First-principles data

At the r2SCAN level, the (011) face of Ba₃CaSi₂ (space group Ibam) (top layer Si, then Ba) shows a mean of the two principal surface stresses (tension positive) of 0.2 N/m.
According to r²SCAN+rVV10, BaIrB (space group P4/nmm) has a calculated electronic band gap of a single layer of 0.00 eV.
According to r2SCAN, the (110) face of Np(P₂S₆)₂ (space group I4₁/a) (top layer S, then 2 S, S, P, P and S, from the bulk band edges) has an electron affinity (EA) of 5.44 eV.
According to r²SCAN with HSE06 band edges, an interstitial H atom in enargite-type Cu₃PSe₄ (growth conditions giving the lowest defect formation energy) has a defect formation enthalpy with the Fermi energy at midgap of 1.61 eV.
According to r²SCAN with HSE06 band edges, Si-site Al in tetragonal SiS₂ (remark: further charges may be stable) has a ZPL (e⁻ capture at q = 0) of 3.26 eV, a lattice relaxation energy for electron capture by the 0 charge state of 0.47 eV, an average phonon energy ⟨ħω⟩ for electron trapping at a defect of charge 0 of 46 meV, a lower-bound estimate of the Huang–Rhys parameter S for electron trapping in charge state 0 of 10.2, a classical energy barrier to non-radiative electron capture by the defect in charge state 0 of 4.15 eV and an emission peak energy for radiative electron capture in charge state 0 of 2.79 eV.
At the r²SCAN+rVV10 with HSE06 band edges level, S vacancy in Zr2Se3S (space group Pmn21) (remark: further charges may be stable) shows a charge-state transition level (2+/+) referenced to the VBM of 0.85 eV and a charge-state transition level (2+/+) under the CBM of 0.33 eV.
According to HSE06, the (001) surface of NH4V(NH3)O(PO4) (space group P21) (ending in H over H, N and H, from the bulk band edges) has a valence band maximum below the vacuum level of 4.85 eV.
According to HSE06, a complex of In-site Ge and O-site F in bixbyite In₂O₃ (space group Ia3̄) has an association energy (F_O• + Ge_In• ⇌ (F_O–Ge_In)••, energy cost of separating the pair) of -0.23 eV.
At the HSE06 level, the (10-11) surface of YSc3(BO3)4 (space group R32) (ending in 2 O over Sc, from the bulk band edges) shows a valence band maximum below the vacuum level of 8.10 eV.
According to HSE06, diffusion of the Ge_Ti-V_Ti complex in rutile TiO₂ (net charge -4) (remark: this method missed its lab check) has a migration barrier along [0 0 1] of 1.56 eV.
At the r2SCAN level, C on O's site next to Mg on Si's site in alpha-quartz SiO2 (space group P3221) (remark: C_O–Mg_Si(-3) may not be converged) shows a charge-state transition level (2-/3-) referenced to the VBM of 5.53 eV.
At the r²SCAN+rVV10 level, Mn₂Te₂S (space group R3̄m) shows a layer exfoliation energy of 20.9 meV Å⁻², a per-atom exfoliation energy of 50 meV/atom, an exfoliation energy from a more stable stacking of 22.6 meV Å⁻², a Fermi-level DOS of the isolated layer of 0.29 per eV per atom and a single-layer work function Φ of 5.07 eV.
According to r2SCAN, the (101) face of ZnAlCrS₄ (space group Imma) (top layer half a layer of Al, then Zn, from the bulk band edges) has a valence band maximum below the vacuum level of 5.41 eV.
At the r2SCAN level, the (100) face of Zn₂Ti₃O₈ (space group C2/m) (top layer Zn, then 4 O) shows a surface formation energy of 0.52 J/m2.
At the r2SCAN level, the (001) face of FeGa₂Se₄ (space group I4̄) (top layer half a layer of Ga, then 2 Se, from the bulk band edges) shows an electron affinity (EA) of 4.59 eV.
At the r²SCAN+rVV10 with HSE06 band edges level, Ge-site Cr in alpha-GeTe (space group R3m) (growth conditions giving the lowest defect formation energy) shows a defect formation energy at the valence band maximum (q = +1) of 0.98 eV, a defect formation energy at the valence band maximum (q = 0) of 1.06 eV and a defect formation energy at the valence band maximum (q = -1) of 1.51 eV.
According to r2SCAN, the (10-11) surface of Zr5Al3C (space group P63/mcm) (ending in half a plane of ZrAl over Zr) has a work function φ of 3.44 eV.
At the DD-RSH-CAM level, an O vacancy in Y₆SeO₁₂ (space group R3̄) (Wyck. 18f, x/a = 0.04, y/b = 0.18, z/c = 0.89) (remark: further charges may be stable) shows a charge-state transition level (2+/0) referenced to the VBM of 2.99 eV and a charge-state transition level (2+/0) under the CBM of 2.44 eV.
At the r²SCAN with HSE06 band edges level, Si on Ga's site in AgZn2GaO4 (space group I-42m) (remark: further charges may be stable) shows a charge-state transition level (+/0) referenced to the VBM of 1.62 eV and a charge-state transition level (+/0) under the CBM of 0.03 eV.
At the r²SCAN+rVV10 with HSE06 band edges level, an interstitial P atom in 2H-MoS₂ (space group P6₃/mmc) shows a charge-state transition level (0/-) referenced to the VBM of 0.09 eV.
At the HSE06 level, the (241) face of CsCdAuS₂ (space group Cmme) (top layer S, then Cs, from the bulk band edges) shows an electron affinity (EA) of 2.05 eV.
According to r²SCAN with HSE06 band edges, a Sb-on-O antisite in Ca₃SbBO₃ (space group P6₃/mmc) (growth conditions giving the lowest defect formation energy) (remark: further charges may be stable) has a defect formation energy at the valence band maximum (q = +2) of 1.83 eV, a defect formation energy at the valence band maximum (q = +1) of 2.29 eV, a defect formation energy at the valence band maximum (q = 0) of 4.33 eV and a defect formation energy at the valence band maximum (q = -1) of 6.33 eV.
According to r²SCAN with HSE06 band edges, S on N's site in Sc2(CN2)3 (space group R-3c) has a ZPL energy for hole capture by the -1 charge state of 3.06 eV, a structural relaxation energy after a defect of charge -1 captures a hole of 1.12 eV, a mean phonon energy of the q → q + 1 hole-capture transition with q = -1 of 86 meV, a lower bound on the HR factor for hole capture at charge -1 of 13.0, a classical nonradiative hole-trapping barrier (defect charge -1 before capture) of 0.84 eV and a free-to-bound emission peak (radiative hole capture, initial q = -1) of 1.94 eV.
At the r2SCAN level, the (110) face of SrO₂ (space group I4/mmm) (top layer SrO₂, then SrO₂) shows a surface formation energy of 0.63 J/m2.